Computed values

| Compound | Symmetry | Case | Theory | Remark | Result | measured |
|---|---|---|---|---|---|---|
| Sc2Ge2Te5 | P-3m1, #164 | - | LDA | doubtful: it includes the strain energy of another functional's geometry | energy of formation -0.67 eV per atom | - |
| NaSi2N3 | Cm, #8 | neutral sodium-site vacancy (VNa), 36 atoms per supercell | PBE0 | doubtful | net spin moment of the cell 0.250 μB; largest spin moment on one atom 0.081 μB | - |
| TaNb2C3 | P-3m1 | W substituting for Nb, 1 in 8 | rSCAN | doubtful: it includes the strain energy of another functional's geometry | substitution energy 1.67 eV | - |
| alpha-quartz SiO2 | P3121 | (0001) surface, 7.3 Å film | HSE06@PBE | - | ionization potential 9.87 eV | SiO2 (amorphous): ionisation energy 9.4 eV |
| InGaSe2 | Cm | sheet, 2 layers | PBE0@PBE | doubtful | electron affinity 3.87 eV | - |
| AsI3 | - | cadmium substitutional on arsenic (CdAs) in a sheet, site fraction 1/8 | LDA | - | largest spin moment on one atom 0.062 μB | - |
| AuCdSn2 | P-3m1 | (10-10) surface, 3.9 Å film | GGA-PBEsol | - | surface energy 0.50 J/m² | - |
| Ta2PdS6 | C2/m | neutral Pd-on-S antisite (site 3 of 3), 27-atom cell | GGA-PBE | - | density of states within about 0.4 eV of the Fermi level 0.144 states/eV per atom | - |
| YLaO3 | P3m1, #156 | neutral yttrium-on-lanthanum antisite (YLa), 30 atoms per supercell | GGA-PBE | - | mean outward shift of the defect site's first shell of neighbours -0.119 Å; largest shift of a host atom 0.218 Å | - |
| 1T-TiSe2 | - | tantalum substitutional on titanium (TaTi), -3.6% biaxial strain in the (0001) plane, 1/9 doping | r²SCAN | - | density of states within about 0.4 eV of the Fermi level 0.320 states/eV per atom | - |
| MgCdSn2O6 | R3 | neutral Mg-on-Cd antisite, 40-atom cell, from the pure elements | MACE-MPA-0 (machine-learned potential) | - | defect formation energy -3.05 eV | - |
| ZnMnS2(11-20) surface | P3m1, #156 | 5.8 Å thick film | SevenNet-l3i5 (machine-learned potential) | not the ground state | surface energy 0.38 J/m² | - |
| Cr2Rb3Cl9 | P6_3/mmc, #194 | neutral chlorine-site vacancy (VCl) (5-fold site), pure-element reservoirs, 28-atom supercell | GGA-PBEsol | - | defect formation energy 2.31 eV | - |
| RhLaGe3(100) surface | I4mm, #107 | 8.8 Å thick film | LDA | - | density of states within about 0.2 eV of the Fermi level 0.494 states/eV per atom | - |
| B2 IrAl | Pm-3m | neutral Ir vacancy, 32-atom cell | GGA-PBEsol | - | mean outward shift of the defect site's first shell of neighbours -0.122 Å; largest shift of a host atom 0.122 Å | - |
| orthorhombic Bi2Se3 | Pnma | sheet, 2 layers | optB88-vdW | - | electron affinity 4.43 eV | - |